Within r2SCAN+rVV10, a free-standing (-111) film of 3 cation layers cut from monoclinic (P21/c) ZrO2 (with 4 H2O taken up on each face per 44 Å² cell) (remark: not checked against measurements; some molecules are loosely bound and turn easily; sensitive to the arrangement of H; the k-mesh can miss a band edge) is found to have a bulk-based electron affinity of the surface with the higher vacuum level of 2.41 eV and a bulk-referenced electron affinity (lower-vacuum-level side) of 1.49 eV.

a 5-layer stack of InSe in AbbA BccB CaaC AbbA BccB stacking (sites lettered from the bottom, anions in capitals) was studied in DFT (LDA) (remark: not checked against measurements), where its average electrostatic potential at the atoms of layer 2 relative to those of layer 1 (layers numbered from the bottom) equals 8.4 mV, its average electrostatic potential at the atoms of layer 3 relative to those of layer 2 (layers numbered from the bottom) equals -6.8 mV, its average electrostatic potential at the atoms of layer 4 relative to those of layer 3 (layers numbered from the bottom) equals -12.2 mV and its average electrostatic potential at the atoms of layer 5 relative to those of layer 4 (layers numbered from the bottom) equals -33.1 mV.

[100](011) slip in W (Pm-3n, #223) (interlayer distance across the slip plane: 0.89 Å) was studied in PBEsol on r2SCAN geometries (remark: not checked against measurements), where its unstable SFE with out-of-plane relaxation only equals 2868 mJ/m².

Within PBEsol on r2SCAN geometries, ruthenium interstitial in hydrogenated silicon nitride glass (SiN:H), 20 at.% hydrogen (charge q = +2, E_F − E_VBM = E_g/2, mean of the per-cell minimum-energy sites) (remark: not checked against measurements; the glass is a bond-switching model; the glass settled further in some cells) is found to have a heat of solution relative to bulk Ru of 3.83 eV and a solution energy referenced to the isolated Ru atom of -3.93 eV.

Within RPBE//rev-vdW-DF2, the reaction CoCp(CO)2* → Co(cyclo[CCHCHCHCH])(CO)2* + H* on Si-terminated CoSi2(111) precovered with 1.3 Co(Cp) per nm² (periodic surface cell of 1.49 square nanometres) (remark: an adsorbed state may be short-lived; the reactant is unbound in this method, so this means little) is found to have a transition-state energy relative to the adsorbed reactant of 0.92 eV.

V_O in a-In-Zn-O (In:Zn = 1:3) (simulation cell of 153 atoms, sample ID 6) was studied in HSE06 + transition-state theory with r2SCAN prefactors (remark: a learned potential made the glass; not checked against measurements; corrected for the glass's own relaxation), where its activation energy of the defect diffusion coefficient, charge +2, 100–400 °C equals 1.40 eV and its log10 of the Arrhenius prefactor of the diffusivity in cm²/s for charge +2 between 100 and 400 °C equals -0.2.

Within HSE06-D3(BJ)//r2SCAN+rVV10 with a CCSD(T) cluster correction, the etch step (*O)SiF3 + H2O(g) → *OH + SiF3(OH)(g) (H2O breaking the last Si-O back bond) on SiO2(101) surface in the α-cristobalite phase with a silanol number of 4.9 OH/nm² (single silanols) (lateral cell size: 1.63 nm²) (remark: not checked against measurements) is found to have an energy change on adsorption of the intact reactant (negative if bound) of -0.54 eV, a relative energy of the separated products (separated reactants = 0) of 0.43 eV, a reaction energy before product desorption (relative to isolated reactants) of -0.26 eV and a desorption energy of the gas-phase product of 0.69 eV.

Interstitial As in MgO (Fm-3m) (charge +3) was studied in hybrid DFT (HSE06), where its radial distance R of the 3 nearest O atoms from As equals 1.78 Å, its harmonic arsenic–oxygen stretch constant for the 3 closest oxygen atoms equals 18.9 eV/Å², its nearest-neighbor As–Mg distance equals 2.21 Å and its As–Mg stretching force constant for the nearest Mg atom equals 17.6 eV/Å².

Cr substituting for Sc in bixbyite Sc2O3 (lattice site of multiplicity 8 and Wyckoff letter a, bonded to 6 O, bond lengths averaging 2.12 Å) was studied in DFT (r2SCAN), where its Q_Bader(Cr), q = +3 equals 2.31 e, its Q_Bader(Cr), q = +2 equals 2.23 e, its Q_Bader(Cr), q = +1 equals 2.10 e, its Q_Bader(Cr), q = 0 equals 1.86 e and its Q_Bader(Cr), q = -1 equals 1.52 e.

Within HSE06 on r2SCAN geometries, an O atom (bonded to 2 In, 1 Ga and 1 Zn; 3.06 Å from the defect) at an O vacancy (charge +2; the missing O was bonded to 1 In, 1 Ga and 1 Zn; nearest metals In at 2.2 Å, Ga at 2.4 Å, Zn at 2.7 Å, Zn at 2.8 Å and In at 3.2 Å) in InGaZnO4 in the amorphous phase (remark: such values missed their lab check; a learned potential made the glass) is found to have a C_Q(¹⁷O) of 3.32 MHz.

Within HSE06 ΔSCF on r2SCAN+rVV10 geometries, a surface Hf atom (bonded to 7 O; 1.8 Å below the adsorbate-free surface's top heavy atom) beside reacted tBuCOOH (split into C5H9O2 (on Hf) and H (on O)) on hydroxylated monoclinic HfO2(-111), with 2.3 terminal OH and 2.3 bridging OH per nm² (coverage 0.76 per nm²) (remark: its lab check passed, but had no case like this; other products may be lower; less sure for a transition metal in a compound) is found to have a ΔBE(Hf 4f7/2) vs. the substrate peak of 0.18 eV.

Al on Ga's site next to interstitial H in wurtzite GaN (P63mc) (charge +1, Cs symmetry, local vibrational mode: the 2nd highest of 6) was studied in DFT (r2SCAN) (remark: may lie within the host's longitudinal optical band), where its harmonic vibrational frequency equals 758 cm^-1, its wavenumber ν̃ in the harmonic approximation for ²H on the defect's H site equals 754 cm^-1 and its harmonic vibrational wavenumber after ¹⁴N → ¹⁵N isotopic substitution of one N atom near the defect equals 753 cm^-1.